* YWN3 (R3c, No. 161), P_{N}, 1 in every 24 substituted: PBEsol calculated maximum bandgap in the neighbourhood of the Fermi energy 0.882 eV, calculated energy gap between occupied and unoccupied states 0.882 eV
* Zr3N2 (R3m), (11-20) surface, 6.4 Å film: r2SCAN+SOC vacuum work function 3.31 eV
* CsReCl6 (R-3, No. 148), (11-20)-oriented surface, 4.7 Å slab: HSE12s max. atomic spin moment ms 1.433 μ_B
* Sr2Ti2AsSbOF2 (I4mm, No. 107), (100)-oriented surface, 8.1 Å slab: HSE06 electron affinity 2.36 eV